First-principles data

ZrAsTe [Immm, No. 71]; r2SCAN; formation energy per atom -1.02 eV atom⁻¹